First-principles data

PBEsol run on Ga2AlAs3 (Imm2), +1.6% uniaxial strain along [010] finished: hole effective mass (harmonic mean over directions) = 0.089 mₑ
PBE+D3 run on ordered Ge₀.₇₅Si₀.₂₅O₂ (R3̄, No. 148), ε_[11̄00] = -0.8%, uniaxial finished: hole effective mass (harmonic mean over directions) = 0.817 mₑ
r2SCAN run on Ba3ZrTi2O9 (P4mm), at 20 GPa (remark: doubtful) finished: hole effective mass (harmonic mean over directions) = 1.232 mₑ
PBEsol run on beta-trilithium arsenate, ε_[001] = +2.4%, uniaxial finished: hole effective mass (harmonic mean over directions) = 2.907 mₑ, E_strain = 1.884 meV atom⁻¹, uniaxial stress (tension positive) = 2.486 GPa
PBEsol run on orthorhombic barium chloride (Pnma, No. 62) (remark: doubtful) finished: hole effective mass (harmonic mean over directions) = 1.101 mₑ
PBEsol run on Li2 Nb1 O6 Ta1 (C2, No. 5), +1% (100) biaxial strain (remark: doubtful) finished: hole effective mass (harmonic mean over directions) = 1.468 mₑ
PBEsol run on Al1 O6 Pb2 Ta1 (P4/mmm, No. 123) finished: hole effective mass (harmonic mean over directions) = 0.461 mₑ
GLLB-SC run on ilmenite-type ZnSnO3 (R-3), +3% biaxial strain in the (0001) plane, other dimensions held (remark: doubtful) finished: hole effective mass (harmonic mean over directions) = 4.091 mₑ
PBE run on Pb1 S2 Zn1 (P6̄m2, No. 187) finished: hole effective mass (harmonic mean over directions) = 1.405 mₑ
RPBE run on magnesium germanium nitride (P2₁/c, No. 14), -2% (010) biaxial strain finished: hole effective mass (harmonic mean over directions) = 0.859 mₑ, E_strain = 6.218 meV atom⁻¹, average in-plane stress (σ_xx + σ_yy)/2 (tensile > 0) = -3.641 GPa
PBE run on Cd1 S2 Se2 Zn3 (Cmm2, No. 35), +0.8% (100) biaxial strain finished: hole effective mass (harmonic mean over directions) = 0.277 mₑ, E_strain = 0.907 meV atom⁻¹, average in-plane stress (σ_xx + σ_yy)/2 (tensile > 0) = 0.868 GPa
revPBE run on In1 N5 Sc3 Y1 (Cmmm, No. 65) (remark: doubtful) finished: hole effective mass (harmonic mean over directions) = 0.351 mₑ
SCAN run on CaZn2P2 (P-3m1), +2% biaxial strain in the (0001) plane, other dimensions held finished: hole effective mass (harmonic mean over directions) = 0.249 mₑ, E_strain = 8.748 meV atom⁻¹, average in-plane stress (σ_xx + σ_yy)/2 (tensile > 0) = 3.702 GPa
PBEsol run on Al1 In1 N3 Sc1 (P3m1, No. 156) finished: hole effective mass (harmonic mean over directions) = 0.590 mₑ
rVV10 run on ordered Hf₀.₅Zr₀.₅Se₂, ultrathin sheet, +3% uniaxial strain along the shortest lattice vector, other dimensions fixed finished: hole effective mass (harmonic mean over directions) = 0.160 mₑ
PBEsol run on Cd1 In1 O4 Sc1 (R3m, No. 160), -3% (112̄0) biaxial strain (remark: doubtful) finished: hole effective mass (harmonic mean over directions) = 1.633 mₑ, E_strain = 12.65 meV atom⁻¹